First-principles data

Q: What does DD-RSH-CAM give for interstitial Au in GaAl7N8 (Cm) (atomically ordered alloy) (remark: this charge state isn't settled)?
A: The dNN(Au–N) at q = +3 is 2.17 Å and the dNN(Au–N) at q = +2 is 1.91 Å.